Calculated properties

r2SCAN+rVV10//rev-vdW-DF2 run on the reaction Ru(C2H5)F4* + H* → RuF4* + C2H6* on Ru(0001) (remark: this method puts whole depositions too far uphill) finished: reaction energy (each species adsorbed separately) = 0.28 eV
optB88-vdW//r2SCAN+rVV10 run on bare Mo(110), reaction C3H9Si* + H2 → C3H10Si + H* at a full inhibitor layer of chlorotrimethylsilane (bound by SiMe3Cl → SiC3H9* + Cl*; 2.0 per nm²), 1.54 nm² cell (remark: r2SCAN+rVV10 missed its lab check on layers' densities and losses) finished: reaction energy (from the separated reactants to the separated products) = 0.41 eV